Simulation summary

Task: estimate the LAK on r²SCAN geometries result for a Ga atom (bonded to 5 O; 3.75 Å from the defect) at interstitial H (charge -1; as a hydroxyl; nearest metals Ga at 2.5 Å, Ga at 2.5 Å, Ga at 2.7 Å, Ga at 3.0 Å and Ga at 3.1 Å) in amorphous In-Ga-O with In:Ga = 1:5 (remark: such values missed their lab check; a learned potential made the glass; metals trap two of the electrons, and in HSE06 such forms are almost never as stable as charge +1; includes a lasting rearrangement of the glass).
Answer: quadrupole coupling C_Q of ⁷¹Ga -8.4 MHz

Q: What does r2SCAN meta-GGA give for a Ga atom (bonded to 4 O; 3.20 Å from the defect) at interstitial H (charge -1; as a hydroxyl; nearest metals Ga at 2.4 Å, Ga at 2.4 Å, Ga at 2.5 Å, Ga at 2.8 Å and Ga at 3.2 Å) in amorphous Ga2O3 (remark: such values missed their lab check; a learned potential made the glass; metals trap two of the electrons, and in HSE06 such forms are almost never as stable as charge +1; includes a lasting rearrangement of the glass)?
A: The quadrupole coupling C_Q of ⁷¹Ga is 9.7 MHz and the field-gradient asymmetry η is 0.56.

Q: What does HSE06 on r²SCAN geometries give for a Ga atom (bonded to 5 O at 1.89 to 2.09 Å) in amorphous phase of InGaZnO4 (270 K/ps quench) (quenched structure 4, no defects) (remark: such values missed their lab check; a learned potential made the glass)?
A: The quadrupole coupling C_Q of ⁷¹Ga is 16.6 MHz.

Q: What does LAK on r²SCAN geometries give for a Ga atom (bonded to 5 O; 3.82 Å from the defect) at an O vacancy holding one H (charge -1; as H on metal; the missing O was bonded to 1 In and 2 Ga; nearest metals Ga at 1.9 Å, Ga at 2.1 Å, In at 2.2 Å, In at 3.5 Å and Ga at 3.7 Å) in amorphous In-Ga-O with In:Ga = 1:1 (remark: such values missed their lab check; a learned potential made the glass; metals trap two of the electrons, and in HSE06 such forms are almost never as stable as charge +1)?
A: The quadrupole coupling C_Q of ⁷¹Ga is 7.7 MHz.